DFT results

r2SCAN gives Li2SrNb2O7 (I4/mmm) a holes' distance to the next band at their edge of 0.10 eV, an electrons' least distance to the next band, among the states near their edge of 0.07 eV and a holes' least distance to the next band, among the states near their edge of 0.00 eV.
r2SCAN predicts that BaCu2As2 (I4/mmm) (wavelength: 633, thickness: 10) has a yellowness b* of 12, a chroma C* of 13, a share of sunlight that a flat surface absorbs of 50 %, a transmittance of daylight through a film 10 nm thick of 54 %, a width of the hyperbolic range of photon energy of 0.43 eV and a contrast of the reflectance between polarisations at 633 nm of 54 points.
PBEsol gives Cu3Zr5Te12 (P-3m1) a net moment of 0.00 μB/atom.
r2SCAN+rVV10 gives Ca2NbON2 (P-3m1) a density of 4.83 g/cm³, an energy above competing phases of 33 meV/atom, a cohesive energy of 5.97 eV/atom and a states at Fermi level of 0.29 per eV per atom.